Computed values

Tl3Ba2PaO6 [C2/m] by r2SCAN with spin–orbit coupling → VB spin splitting 0.00 meV, valence-band spin-splitting constant 0.00 eV Å, conduction-band spin splitting 0.00 meV, k-linear conduction-band spin-splitting coefficient 0.00 eV Å
K3Y2RhO6 [C2/m] by r2SCAN with spin–orbit coupling → VB spin splitting 0.00 meV, valence-band spin-splitting constant 0.00 eV Å, conduction-band spin splitting 0.00 meV, k-linear conduction-band spin-splitting coefficient 0.00 eV Å
HgIn4Br4 [C2/m] by r2SCAN with spin–orbit coupling → VB spin splitting 0.00 meV, valence-band spin-splitting constant 0.00 eV Å, conduction-band spin splitting 0.00 meV, k-linear conduction-band spin-splitting coefficient 0.00 eV Å
C15H18N4O2 [P-1] by r2SCAN with spin–orbit coupling → VB spin splitting 0.00 meV, valence-band spin-splitting constant 0.00 eV Å, conduction-band spin splitting 0.00 meV, k-linear conduction-band spin-splitting coefficient 0.00 eV Å
ordered SrHf0.25Zr0.75O3 [P-1] by r2SCAN with spin–orbit coupling → VB spin splitting 0.00 meV, valence-band spin-splitting constant 0.00 eV Å, conduction-band spin splitting 0.00 meV, k-linear conduction-band spin-splitting coefficient 0.00 eV Å
Cs4PbGe3Cl12 [Im-3m] by r2SCAN with spin–orbit coupling → VB spin splitting 0.00 meV, valence-band spin-splitting constant 0.00 eV Å, conduction-band spin splitting 0.00 meV, k-linear conduction-band spin-splitting coefficient 0.00 eV Å
RbHBrF [Cm] by r2SCAN with spin–orbit coupling → VB spin splitting 0.00 meV, conduction-band spin splitting 0.00 meV
C8H16 [P21/c] by r2SCAN with spin–orbit coupling → VB spin splitting 0.00 meV, valence-band spin-splitting constant 0.00 eV Å, conduction-band spin splitting 0.00 meV, k-linear conduction-band spin-splitting coefficient 0.00 eV Å
Cs3Ag2Br2Cl3 [I4/mmm] by r2SCAN with spin–orbit coupling → VB spin splitting 0.00 meV, valence-band spin-splitting constant 0.00 eV Å, conduction-band spin splitting 0.00 meV, k-linear conduction-band spin-splitting coefficient 0.00 eV Å
Sr3H5Br [Cmcm] by r2SCAN with spin–orbit coupling → VB spin splitting 0.00 meV, valence-band spin-splitting constant 0.00 eV Å, conduction-band spin splitting 0.00 meV, k-linear conduction-band spin-splitting coefficient 0.00 eV Å
Cs3Pb2Br4Cl3 [Imm2] by r2SCAN with spin–orbit coupling → VB spin splitting 0.00 meV, valence-band spin-splitting constant 0.10 eV Å, conduction-band spin splitting 8 meV, k-linear conduction-band spin-splitting coefficient 0.34 eV Å
Ba3SrMo4O16 [P1] by r2SCAN with spin–orbit coupling → VB spin splitting 0.00 meV, conduction-band spin splitting 0.00 meV
PbBi2MgO6 [R3] by r2SCAN with spin–orbit coupling → VB spin splitting 11 meV, conduction-band spin splitting 54 meV, k-linear conduction-band spin-splitting coefficient 0.13 eV Å
C8H5Cl2NO [P2_1/c] by r2SCAN with spin–orbit coupling → VB spin splitting 0.00 meV, valence-band spin-splitting constant 0.00 eV Å, conduction-band spin splitting 0.00 meV, k-linear conduction-band spin-splitting coefficient 0.00 eV Å
C14H16S4 [P-1] by r2SCAN with spin–orbit coupling → VB spin splitting 0.00 meV, valence-band spin-splitting constant 0.00 eV Å, conduction-band spin splitting 0.00 meV, k-linear conduction-band spin-splitting coefficient 0.00 eV Å
PbMgS2 [R-3m] by r2SCAN with spin–orbit coupling → VB spin splitting 0.00 meV, valence-band spin-splitting constant 0.00 eV Å, conduction-band spin splitting 0.00 meV, k-linear conduction-band spin-splitting coefficient 0.00 eV Å